DFT results

niobia (Pmmn) | r2SCAN, with faces that a learned potential relaxed and DFT didn't | E_form of a 5 nm particle from MLFF-relaxed slabs not re-relaxed in DFT -2.774 eV per atom
K3BeF5 (I4/mcm) | PBEsol, with faces that a learned potential relaxed and DFT didn't | E_form of a 5 nm particle from MLFF-relaxed slabs not re-relaxed in DFT -2.946 eV per atom
GdScS₃ (Pnma) | r2SCAN, with faces that a learned potential relaxed and DFT didn't | E_form of a 5 nm particle from MLFF-relaxed slabs not re-relaxed in DFT -2.100 eV per atom
La₈In (I4/mmm), face: (0 0 1) | r2SCAN, with faces that a learned potential relaxed and DFT didn't | E_form of a 5 nm particle from MLFF-relaxed slabs not re-relaxed in DFT 0.132 eV per atom